MgZnO2 (R-3m), (11-20) surface, 9.0 Å film by PBE => EA 3.63 eV